formula, space group, functional, result
Al1 Mg2, "Cmcm, orthorhombic", SevenNet-l3i5 (machine-learned potential), volume 20.5 Å³ per atom
As3 Be4 K1, "P4/mmm, tetragonal", HSE06, calculated band gap 1.03 eV